{"formula": "BaGe₂O₄", "sg": "R-3", "xc": "DFT (r2SCAN)", "density [g/cm³]": 4.29, "energy above competing phases [meV/atom]": 141, "cohesive energy [eV/atom]": 5.07}
{"formula": "Be₃Mn₂Zr", "sg": "P6/mmm", "case": "double counting: fixed, bands: r2scan, kelvin: 600", "xc": "r2SCAN+DMFT at 600 K with a fixed double counting, paramagnetic", "paramagnet's gap by DMFT [eV]": 0.0, "paramagnet's largest lasting local moment along one axis by DMFT [μB]": 1.15, "largest instantaneous local moment along one axis by DMFT [μB]": 2.27}